First-principles data

Compound; Space group; System; Functional; Volume [Å³ per atom]
Ga3ScO6; Cm; -3.6% biaxial strain in the (001) plane; GFN1-xTB (tight binding); 10
In8N7P; Cm, No. 8; -; GFN1-xTB (tight binding); 18
TaNbC2; R-3m, No. 166; -; DFT (r2SCAN); 11
Zn3O2S; Imm2, No. 44; -; DFT (PBE); 15
zincblende SiGe; F-43m, No. 216; -; Tersoff (force field); 21
Si2GeP4; P2_1/m, No. 11; +4.5% strain applied along the [001] axis; DFT (PBE); 23
Cs2ZrCl3I3; R3m, No. 160; -; DFT (PBE); 43
Cs2NaGaF6; Fm-3m, No. 225; -; PBE+D3(BJ); 17